According to r2SCAN meta-GGA, TiMn2Ag2Se6 (P-31m, no. 162) has a net magnetic moment μ of 0.73 Bohr magnetons per atom.

At the DFT (PBEsol) level, the Ag7Pd2 (0001) surface (P-31m, no. 162) (6.9-Å-thick slab) shows a workfunction of 4.73 eV.